First-principles data

Calculations on O₂ on O/Ir(111) at an O precoverage of 5.8 atoms/nm² (simulation cell of 1.03 nm² in the surface plane) with rev-vdW-DF2 yield a shortest bond from adsorbate O to surface Ir of 1.98 Å and a O-O bond length within the adsorbate of 1.40 Å.